Computed values

* Ba2Au3Sn in Imm2: DFT-r2SCAN N(E$_{F}$) 0.47 per eV per atom
* Mg$_{2}$Au$_{4}$Sn in C2/m: DFT-r2SCAN N(E$_{F}$) 0.26 per eV per atom
* La$_{3}$Pt$_{8}$Ga$_{3}$ in C2/m: DFT-r2SCAN N(E$_{F}$) 0.32 per eV per atom
* EuIr$_{4}$B$_{4}$ in P4$_{2}$/n: DFT-r2SCAN N(E$_{F}$) 0.63 per eV per atom